DFT results

Cs3MnI5 (I4/mcm), Na substituting for Cs (10-fold site), 1 in 12 by r²SCAN+rVV10 => total magnetic moment per cell 20 μB, largest local magnetic moment (spin contribution) 4.507 μB